Computed values

PBEsol ΔSCF on r²SCAN+rVV10 geometries run on α-cristobalite SiO2(101) with 4.9 single silanols per nm², Cl atom (in Cl3H2MoN; bonded to Mo; accepting 2 H bonds from O) of the adsorbed product of the step O-MoCl4* + NH3 → O-MoCl3(NH2)* + HCl (earlier: MoCl5 binds at O-H and loses Cl as HCl), coverage 0.61 per nm² (remark: its lab check passed, but had no case like this; the product may have lower forms) finished: Cl 2p3/2 binding energy (referenced to the vacuum level of the adsorbate-free surface, calibrated to one measured line) = 204.58 eV